Calculated properties

Within optB88-vdW//rev-vdW-DF2, SiH$_2$Cl$_2$(ads) → SiH$_2$Cl(ads) + Cl(ads) over Si-precovered (14.4 per nm²) Ru/Si-terminated RuSi(110) of the CsCl type (slab area 0.97 × 10⁻¹⁴ cm² per cell) (remark: the same calculation in rev-vdW-DF2 missed its lab check on clean surfaces' barriers) is found to have a reaction barrier measured from the adsorbed reactant of 0.98 eV and an E$_a$,app (from the gas-phase reactant) of 0.51 eV. the reaction Ru(cymene)(chd)* → Ru(cymene)* + chd* on Ru(0001) precovered with 5.7 CO per nm² (1.59 nm² cell, chd: 1,3-cyclohexadiene, cymene: p-cymene) was studied in r2SCAN+rVV10//rev-vdW-DF2 (remark: the same calculation in rev-vdW-DF2 missed its lab check on clean surfaces' barriers; the barrier may be too high, as the path starts above the reactants' lowest state; the path may rise further; only an estimate, as no saddle converged), where its reaction barrier measured from the adsorbed reactant equals 1.72 eV. Within RPBE//rev-vdW-DF2, CH$_3$N* → CH$_2$N* + H* on the Al-terminated NiAl(100) surface is found to have a reaction barrier measured from the adsorbed reactant of 0.45 eV. Within r2SCAN+rVV10//rev-vdW-DF2, the elementary step CH$_3$NH(ad) → CH$_3$(ad) + NH(ad) on HfSi(210) terminated by Si atoms (axis order b < c < a) (remark: the same calculation in rev-vdW-DF2 missed its lab check) is found to have a reaction barrier measured from the adsorbed reactant of 1.34 eV. the reaction Mo(CH2CHCH2)Cp(CO)2* → Mo(CH2CCH2)Cp(CO)2* + H* on Mo(321) precovered with 1.8 CH2CHCH2 per nm² (1.67 nm² cell) was studied in optB88-vdW//rev-vdW-DF2 (remark: the same calculation in rev-vdW-DF2 missed its lab check on clean surfaces' barriers; the layer rearranges into a higher form than its reference, and a lower one may exist; an adsorbate's ring lies on the surface, and has nearly left its metal; the search may have missed a lower arrangement of the layer), where its reaction barrier measured from the adsorbed reactant equals 1.03 eV. the dissociation of adsorbed Pt(CH$_3$)$_2$(CO)$_2$ into adsorbed Pt(CH$_2$)(CH$_3$)(CO)$_2$ and adsorbed H on the Si-terminated (011) surface of PtSi (b < a < c setting) precovered with 5.7 Cl per nm² (slab area 1.58 × 10⁻¹⁴ cm² per cell) was studied in rev-vdW-DF2 (remark: this method missed its lab check on clean surfaces' barriers; the surface itself rearranges), where its reaction barrier measured from the adsorbed reactant equals 1.65 eV and its E$_a$,app (from the gas-phase reactant) equals 1.27 eV. the reaction AlH* → Al* + H* on Al-terminated Ni2Al3(10-11) was studied in rev-vdW-DF2 (remark: this method missed its lab check), where its reaction barrier measured from the adsorbed reactant equals 0.48 eV. Within optB88-vdW//rev-vdW-DF2, the reaction Cu(hfac)(cod)* → Cu(cyclo[CCH2CH2CHCHCH2CH2CH])(hfac)* + H* on Al-terminated θ-CuAl2(001) precovered with 15.9 Al per nm² (1.83 nm² cell, cod: 1,5-cyclooctadiene, hfac: hexafluoroacetylacetonate) (remark: the same calculation in rev-vdW-DF2 missed its lab check on clean surfaces' barriers; the surface itself rearranges) is found to have a reaction barrier measured from the adsorbed reactant of 1.67 eV and an E$_a$,app (from the gas-phase reactant) of -1.59 eV. the reaction Rh(hfac)(CO)2* → Rh(CO)2* + hfac* on Rh(111) precovered with 5.7 NH per nm² (1.57 nm² cell, hfac: hexafluoroacetylacetonate) was studied in rev-vdW-DF2 (remark: this method missed its lab check on clean surfaces' barriers; the barrier may be too high, as the path starts above the reactants' lowest state), where its reaction barrier measured from the adsorbed reactant equals 2.50 eV, its E$_a$,app (from the gas-phase reactant) equals -0.26 eV and its ΔE$_{TS}$ relative to the clean surface (gas-phase reference for both) equals 2.26 eV. Within RPBE//rev-vdW-DF2, the elementary step IrO(cod)(ads) → Ir(cod)(ads) + O(ads) on Ir(100) (cod: 1,5-cyclooctadiene) is found to have a reaction barrier measured from the adsorbed reactant of 0.37 eV. Si$_2$Cl$_6$* → SiCl$_2$SiCl$_3$* + Cl* on Br-precovered, Si-terminated tetragonal MoSi$_2$(112) (4.8 Br/nm²) (slab area 1.24 × 10⁻¹⁴ cm² per cell) was studied in optB88-vdW//rev-vdW-DF2 (remark: the same calculation in rev-vdW-DF2 missed its lab check on clean surfaces' barriers; the surface itself rearranges; the layer rearranges into a higher form than its reference, and a lower one may exist; the saddle is mainly another motion than the bond's breaking), where its reaction barrier measured from the adsorbed reactant equals 1.59 eV and its E$_a$,app (from the gas-phase reactant) equals 1.04 eV. dissociation of adsorbed Zr(CH$_3$)$_2$ into Zr(CH$_2$)(CH$_3$)* and H* on Al-terminated ZrAl$_3$(110) (D0₂₃ structure) was studied in RPBE//rev-vdW-DF2 (remark: the barrier may be too low, as DFT didn't follow the whole path), where its reaction barrier measured from the adsorbed reactant equals 0.97 eV. Mo(N(CH$_3$)$_2$)3 → Mo(N(CH$_3$)$_2$)2 + N(CH$_3$)$_2$ (all species adsorbed, Mo$_5$Si$_3$(110), Si termination) was studied in RPBE//rev-vdW-DF2 (remark: the top lies below the separated reactants or products), where its reaction barrier measured from the adsorbed reactant equals -0.27 eV. Within r2SCAN+rVV10//rev-vdW-DF2, F elimination from adsorbed SiF$_3$N(CH$_3$)$_2$ to adsorbed SiF$_2$N(CH$_3$)$_2$ on Si-terminated ZrSi$_2$(021) (lattice axes c < a < b) (remark: the same calculation in rev-vdW-DF2 missed its lab check) is found to have a reaction barrier measured from the adsorbed reactant of 0.42 eV and an E$_a$,app (from the gas-phase reactant) of -0.12 eV. Within RPBE//rev-vdW-DF2, the surface reaction SiH$_2$I$_2$* → SiHI$_2$* + H* on the (100) face of δ-Ni$_2$Si (lattice axes ordered b < a < c) with Ni termination and 22.9 preadsorbed Ni per nm² (slab area 1.05 × 10⁻¹⁴ cm² per cell) (remark: it may split as it lands; the saddle is mainly another motion than the bond's breaking; further bonds break past the saddle) is found to have a reaction barrier measured from the adsorbed reactant of 0.12 eV. Al(N(CH$_3$)$_2$)3F* → Al(N(CH$_3$)$_2$)2F* + N(CH$_3$)$_2$* on the Al/Ru-terminated RuAl(110) surface was studied in optB88-vdW//rev-vdW-DF2 (remark: the same calculation in rev-vdW-DF2 missed its lab check), where its reaction barrier measured from the adsorbed reactant equals 0.30 eV. the reaction TaF$_5$* → TaF$_4$* + F* on Si-terminated TaSi$_2$(10$\bar{1}$2) precovered with 3.9 N(CH$_3$)$_2$ per nm² (slab area 1.53 × 10⁻¹⁴ cm² per cell) was studied in r2SCAN+rVV10//rev-vdW-DF2 (remark: the same calculation in rev-vdW-DF2 missed its lab check on clean surfaces' barriers; the layer rearranges into a higher form than its reference, and a lower one may exist), where its reaction barrier measured from the adsorbed reactant equals 0.74 eV and its E$_a$,app (from the gas-phase reactant) equals 0.31 eV. Co(CH$_2$CHCH$_2$)(CO)$_3$* → Co(CO)$_3$* + CH$_2$CHCH$_2$* on I-precovered, Si-terminated CoSi$_2$(111) (6.1 I/nm²) (slab area 1.49 × 10⁻¹⁴ cm² per cell) was studied in rev-vdW-DF2 (remark: this method missed its lab check on clean surfaces' barriers; the barrier may be far too high, as the path may not begin at the reactant's lowest pose; the layer rearranges into a higher form than its reference, and a lower one may exist; the search may have missed a lower arrangement of the layer; a lower path may have been missed), where its reaction barrier measured from the adsorbed reactant equals 1.76 eV and its E$_a$,app (from the gas-phase reactant) equals 1.32 eV. Within r2SCAN+rVV10//rev-vdW-DF2, the reaction [CH3][N]1[Si]2[N]([CH3])[C]12[CH3]* → cyclo[C(CH3)(NCH3)N(CH3)Si]* on Ni/Si-terminated NiSi(010) (axes b < a < c) (remark: the same calculation in rev-vdW-DF2 missed its lab check; further bonds break past the saddle) is found to have a reaction barrier measured from the adsorbed reactant of 0.33 eV. Within optB88-vdW//rev-vdW-DF2, SiCl$_4$* ⟶ SiCl$_3$* + Cl* on a 7.4 nm⁻² Cl-precovered, Si-terminated Mo$_3$Si(110) surface (slab area 1.35 × 10⁻¹⁴ cm² per cell) (remark: the same calculation in rev-vdW-DF2 missed its lab check on clean surfaces' barriers; the layer rearranges into a higher form than its reference, and a lower one may exist) is found to have a reaction barrier measured from the adsorbed reactant of 1.80 eV and an E$_a$,app (from the gas-phase reactant) of 1.33 eV. Within r2SCAN+rVV10//rev-vdW-DF2, the reaction Zn(Me-amd)* → Zn* + Me-amd* on Co(0001) (Me-amd: N,N'-dimethylacetamidinate) (remark: the same calculation in rev-vdW-DF2 missed its lab check; the saddle has no imaginary mode on a rigid slab) is found to have a reaction barrier measured from the adsorbed reactant of 0.18 eV. CH$_3$NH$_2$* → CH$_3$NH* + H*, Al/Cu-terminated η2-CuAl(001), axes b < c < a was studied in optB88-vdW//rev-vdW-DF2 (remark: the same calculation in rev-vdW-DF2 missed its lab check), where its reaction barrier measured from the adsorbed reactant equals 0.92 eV and its E$_a$,app (from the gas-phase reactant) equals -0.46 eV. Within RPBE//rev-vdW-DF2, the splitting of surface-bound Ta(CH$_3$O)$_5$(NH$_3$) into surface-bound Ta(CH$_3$O)$_5$ and NH$_3$ on the nitrogen-terminated (10$\bar{1}$1) face of the epsilon phase of TaN is found to have a reaction barrier measured from the adsorbed reactant of 0.05 eV. Within optB88-vdW//rev-vdW-DF2, SiI$_3$CH$_3$(a) → SiI$_2$CH$_3$(a) + I(a) on Ti$_5$Si$_3$(0001)-Si/Ti (remark: the same calculation in rev-vdW-DF2 missed its lab check; the program warned about an electronic state; it probably has a faster way to split; DFT didn't follow the whole path) is found to have a reaction barrier measured from the adsorbed reactant of 0.19 eV and an E$_a$,app (from the gas-phase reactant) of -1.65 eV. Within r2SCAN+rVV10//rev-vdW-DF2, the surface step Rh(C$_2$H$_4$)$_2$(ads) → Rh(C$_2$H$_4$)(ads) + C$_2$H$_4$(ads) on Al/Rh-terminated RhAl(110) with a preadsorbed AlCl coverage of 5.9 nm⁻² (slab area 1.01 × 10⁻¹⁴ cm² per cell) (remark: the same calculation in rev-vdW-DF2 missed its lab check on clean surfaces' barriers; the barrier may be too high, as the path starts above the reactants' lowest state; the layer rearranges into a higher form than its reference, and a lower one may exist; the barrier may be too low, as DFT didn't follow the whole path) is found to have a reaction barrier measured from the adsorbed reactant of 2.82 eV and a ΔE$_{TS}$ relative to the clean surface (gas-phase reference for both) of 1.35 eV. the reaction cyclo[CH(SiCl2)CHCHCHCH]* → cyclo[CH(SiCl)CHCHCHCH]* + Cl* on Si/Ti-terminated C54-TiSi2(131) (axes a < b < c) was studied in optB88-vdW//rev-vdW-DF2 (remark: the same calculation in rev-vdW-DF2 missed its lab check; the saddle has no imaginary mode on a rigid slab; the barrier may be too low, as DFT didn't follow the whole path), where its reaction barrier measured from the adsorbed reactant equals 0.12 eV.